## SiO$_2$-covered Si(001) (model #3), Si atom (bonded to 1 O at 1.66 Å and 3 Si at 2.37 to 2.61 Å; 1.4 Å from the defect's centre; 0.9 Å into the Si from the interface) at an O vacancy (charge 0; 0.4 Å into the Si from the interface) in a stack
PBEsol ΔSCF on HSE06 geometries results
remark: atoms' shifts narrowly missed their lab check; one small model of the interface; the frozen core made Si's shifts 12% too large in test molecules
core-level Si 2p binding-energy shift (relative to the mean line inside the Si without the defect): 1.05 eV
initial-state part of the Si 2p shift (relative to the mean line inside the Si without the defect): 0.84 eV
final-state (screening) part of the Si 2p shift (relative to the mean line inside the Si without the defect): 0.21 eV